{"formula": "trigonal Ni2In3", "sg": "P-3m1", "case": "-2% equibiaxial strain in (0001)", "xc": "PBE", "remark": "without LO-TO splitting", "highest zone-center phonon [cm-1]": 207}
{"formula": "Na3Hg", "sg": "Fm-3m", "case": "at 6 GPa", "xc": "PBEsol", "remark": "without LO-TO splitting", "highest zone-center phonon [cm-1]": 191}
{"formula": "rhombohedral AlGaZnO4", "sg": "R3m", "xc": "PBEsol", "remark": "without LO-TO splitting", "highest zone-center phonon [cm-1]": 725}
{"formula": "trigonal GaAl2", "sg": "P-3m1", "xc": "PBEsol", "remark": "without LO-TO splitting", "highest zone-center phonon [cm-1]": 270}
{"formula": "WMoS2Se2", "sg": "P-6m2", "case": "-4.5% biaxial strain in the (0001) plane, other dimensions held", "xc": "PBE+D3(BJ)", "remark": "without LO-TO splitting", "highest zone-center phonon [cm-1]": 446}
{"formula": "tetragonal Sr2ZrRuO6", "sg": "P4/mmm", "xc": "SevenNet-l3i5 (machine-learned potential)", "remark": "without LO-TO splitting", "highest zone-center phonon [cm-1]": 820}
{"formula": "gamma-triphosphorus pentanitride", "case": "+1.2% equibiaxial strain in (001)", "xc": "PBEsol", "remark": "without LO-TO splitting", "highest zone-center phonon [cm-1]": 1154}
{"formula": "orthorhombic WMo2Si6", "sg": "C222", "xc": "PBEsol", "remark": "without LO-TO splitting", "highest zone-center phonon [cm-1]": 421}
{"formula": "tetragonal ordered GaP0.5Sb0.5", "sg": "P-4m2", "case": "+3% equibiaxial strain in (001)", "xc": "PBEsol", "remark": "without LO-TO splitting", "highest zone-center phonon [cm-1]": 304}
{"formula": "MgAgAs-type LuAuSn", "case": "3 GPa", "xc": "r2SCAN", "remark": "without LO-TO splitting", "highest zone-center phonon [cm-1]": 150}
{"formula": "orthorhombic IrPtSi2", "sg": "Pmn21", "xc": "PET-OMAD-S (machine-learned potential)", "remark": "without LO-TO splitting", "highest zone-center phonon [cm-1]": 439}
{"formula": "cubic sodium bismuthide", "xc": "PBEsol+SOC", "remark": "without LO-TO splitting", "highest zone-center phonon [cm-1]": 152}